Simulation summary

* ordered Hf0.5Zr0.5O2 (Pc, No. 7), Zr monovacancy (V_Zr), net spin moment: 0 μB for charge -2, 1 μB for charge -3, metastable defect configuration for charge -2: HISS (remark: a lower electronic state was found; one charge is never the lowest (negative U); one vibration describes it poorly; from an extrapolated curve; such barriers missed their lab check, and real ones can be far lower) classical barrier for electron capture at charge state -2 (configuration-coordinate diagram) 0.06 eV, Marcus barrier for electron capture in charge state -2 0.00 eV
* baddeleyite-type hafnium(IV) oxide, H-H pair (H_i–H_i), net spin moment: 1 μB for charge -1, 0 μB for charge -2, metastable defect configuration for charge -2: DD-r²SCAN (remark: one charge is never the lowest (negative U); the pair isn't bound at some charges; one vibration describes it poorly; such barriers missed their lab check, and real ones can be far lower) classical barrier for electron capture at charge state -1 (configuration-coordinate diagram) 0.00 eV, Marcus barrier for electron capture in charge state -1 0.00 eV
* diamond cubic Si (Fd-3m), vacancy of Si next to interstitial Li, net spin 2 μB at charge +1 and 3 μB at charge 0: r2SCAN meta-GGA (remark: the spin is unsure; such barriers missed their lab check, and real ones can be far lower) E_b,p (classical, CC diagram, q = 0 before capture) 0.04 eV
* β-trisilicon tetranitride, H in an interstitial position (H_i), net spin moment: 1 μB for charge 0, 0 μB for charge -1, metastable defect configuration for charge -1: DD-r²SCAN (remark: one charge is never the lowest (negative U); one vibration describes it poorly; such barriers missed their lab check, and real ones can be far lower) E_b,p (classical, CC diagram, q = -1 before capture) 0.72 eV, Marcus hole-capture barrier, q = -1 0.32 eV
* wurtzite GaN (P63mc), interstitial Ru, net spin 0 μB at charge +2 and 1 μB at charge +1: HSE06 hybrid DFT (remark: one charge is never the lowest (negative U); from an extrapolated curve; such barriers missed their lab check, and real ones can be far lower) classical barrier for electron capture at charge state +2 (configuration-coordinate diagram) 0.03 eV, Marcus barrier for electron capture in charge state +2 0.03 eV, Marcus hole-capture barrier, q = +1 0.79 eV
* low quartz (silicon(IV) oxide), Mg replacing Si (Mg_Si), spin-polarized, total moment 1 μB at charge state -1 and 0 μB at charge state -2: r2SCAN meta-GGA (remark: from an extrapolated curve; such barriers missed their lab check, and real ones can be far lower) E_b,p (classical, CC diagram, q = -2 before capture) 1.49 eV
* zinc-blende GaAs (F-43m), vacancy of As, net spin 0 μB at charge +1 and 1 μB at charge 0: HSE06 hybrid DFT (remark: one charge is never the lowest (negative U); such barriers missed their lab check, and real ones can be far lower) classical barrier for electron capture at charge state +1 (configuration-coordinate diagram) 0.00 eV, Marcus barrier for electron capture in charge state +1 0.00 eV, E_b,p (classical, CC diagram, q = 0 before capture) 0.63 eV, Marcus hole-capture barrier, q = 0 0.14 eV
* zinc-blende Si0.5Ge0.5 (F-43m, No. 216), Re replacing Si (Re_Si), ordered-alloy cell, N↑ − N↓ equivalent to 2 μB with defect charge +1 and 1 μB with defect charge 0: r2SCAN meta-GGA (remark: one charge would lose its carrier to a band; such barriers missed their lab check, and real ones can be far lower) E_b,p (classical, CC diagram, q = 0 before capture) 0.11 eV, Marcus hole-capture barrier, q = 0 0.11 eV
* 4H-carborundum (P63mc, No. 186), S replacing Si (S_Si), quasi-cubic (k) Si site, total magnetic moment 0 μB for q = 0 and 1 μB for q = -1, metastable configuration for q = 0: r2SCAN meta-GGA (remark: from an extrapolated curve; such barriers missed their lab check, and real ones can be far lower) classical barrier for electron capture at charge state 0 (configuration-coordinate diagram) 0.02 eV, Marcus barrier for electron capture in charge state 0 0.02 eV, Marcus hole-capture barrier, q = -1 2.02 eV
* indium gallium zinc oxide (InGaZnO4) (P2/m, No. 10), interstitial O (O_i), cation-ordered structure, total magnetic moment 0 μB for q = +2 and 1 μB for q = +1: HISS (remark: one vibration describes it poorly; the carrier changes its orbital on the way; such barriers missed their lab check, and real ones can be far lower) E_b,p (classical, CC diagram, q = +1 before capture) 1.14 eV
* alpha-Al2O3 (R-3c), interstitial O, net spin 1 μB at charge -1 and 0 μB at charge -2: r2SCAN meta-GGA (remark: one charge is never the lowest (negative U); the carrier changes its orbital on the way; such barriers missed their lab check, and real ones can be far lower) classical barrier for electron capture at charge state -1 (configuration-coordinate diagram) 0.14 eV, Marcus barrier for electron capture in charge state -1 0.19 eV, Marcus hole-capture barrier, q = -2 0.03 eV
* baddeleyite (zirconium(IV) oxide), Ru replacing Zr (Ru_Zr), spin-polarized, total moment 3 μB at charge state +1 and 2 μB at charge state 0: HSE06 hybrid DFT (remark: the host also self-traps holes; such barriers missed their lab check, and real ones can be far lower) E_b,p (classical, CC diagram, q = 0 before capture) 0.43 eV, Marcus hole-capture barrier, q = 0 0.35 eV